Simulation summary

According to DFT-PBEsol, CoMo4P (I422) has a ΔEf of -0.30 eV/atom.
At the DFT (LDA) level, TiPdPb (F-43m) (remark: doubtful) shows a mean clamped-ion dielectric constant of 25.72 and a static refractive index n(0) averaged over directions of 5.072.
At the GW (G₀W₀@r2SCAN) level, In2YCsI4Br2 (P1) (ε_[001] = +2%, uniaxial) shows a calculated lowest direct bandgap of 4.013 eV.
According to DFT (LDA), cristobalite-like boron phosphate (under 4 GPa) has a calculated energy band gap of 7.80 eV.
At the r2SCAN+rVV10 level, Al2Ni (P-3m1) shows a basal-plane resistivity scaling figure of merit (ρ0λ) of 10.14 10⁻¹⁶ Ω m² and a ρλ figure of merit for c-axis transport of 9.028 10⁻¹⁶ Ω m².
At the DFT-PBEsol level, AlCu2BS4 (I-4) shows a cell volume per atom of 15.8 Å^3/atom.
According to hybrid DFT (HSE06), PtIrW2 (P4/mmm) (remark: doubtful: it includes the strain energy of another functional's geometry) has a ΔEf of -0.27 eV/atom.
At the DFT (LDA) level, Au4MnHf (C2/m) shows a net spin moment of 0.69 μB/atom.
At the rev-vdW-DF2 level, AlTa2TiC2 (P63/mmc) (remark: doubtful: it includes the strain energy of another functional's geometry) shows a ΔEf of -0.78 eV/atom.
According to DFT-PBEsol, HgGaAsTe (Cm) (remark: doubtful: it relaxed to a cell whose proportions differ from the given one's by over 8%) has a DOS within ~0.4 eV of EF of 0.097 states/eV per atom.
At the hybrid DFT (HSE06) level, In5Si (P2/m) shows a calculated energy band gap of 0.00 eV.
At the DFT-PBEsol level, Al2Ga2SbAs3 (Pmm2) (+1.5% biaxial strain in the (001) plane) shows a softest optical mode frequency at q = 0 (negative if unstable) of 54.80 cm⁻¹.
At the SevenNet-l3i5 (machine-learned potential) level, Nb5TaN6 (R32) shows an incompressibility of 338 GPa.
According to DFT-PBEsol, Bi3SbO2S4 (Cm) has a speed of sound (shear waves, polycrystal) of 1.844 km/s and a θD from elastic constants of 219.6 K.
At the hybrid DFT (HSE06) level, ZnLiKTe2 (I-4m2) shows a calculated lowest direct bandgap of 2.443 eV.
According to DFT (r2SCAN), wurtzite AlN (P63mc) (+3% shear strain between [1-100] and [11-20]) has an E_strain of 3.966 meV per atom and a τ_shear of 4.082 GPa.
According to DFT (r2SCAN), GeSi3 (P-4m2) (+1.6% uniaxial strain along [100]) has a c lattice constant of 10.91 Å, a ρ of 3.118 g/cm^3, a mean nearest-neighbour distance of 2.376 Å, a shortest Si–neighbor distance in the first coordination shell of 2.362 Å, a distance from Si to its farthest first-shell neighbor of 2.409 Å and an average transverse strain of -0.311 %.
At the DFT (r2SCAN) level, ZnPtGe4N4 (P42/mcm) shows a softest optical mode frequency at q = 0 (negative if unstable) of -94.60 cm⁻¹, a mean clamped-ion dielectric constant of 4.572 and a static refractive index n(0) averaged over directions of 2.138.
According to DFT (r2SCAN), Al2BP3 (P3m1) (under 1.5 GPa) has a cell volume per atom of 17.3 Å^3/atom.
At the DFT-PBEsol level, PtP2 (C2/c) (remark: without LO-TO splitting) shows an ω_max(Γ) of 483 cm⁻¹.
According to DFT (LDA), Ga4InP2As3 (R3m) has a me* of 0.03 mₑ.
According to DFT (r2SCAN), AgZrHf (P4/nmm) has a DOS within ~0.2 eV of EF of 0.891 states/eV per atom.
According to PET-OMAD-S (machine-learned potential), RhRuP (F-43m) has a G_Hill of 64.29 GPa, an aggregate Young's modulus Y (VRH) of 175.2 GPa, an elastic stiffness coefficient c11 of 445.5 GPa, an elastic stiffness coefficient c12 of 95.26 GPa, an elastic stiffness coefficient c44 of 27.77 GPa and a Poisson's ratio from the Hill-averaged bulk and shear moduli of 0.362.
According to BEEF-vdW, Al2Ag3Au3 (P-62m) has a calculated energy band gap of 0.00 eV.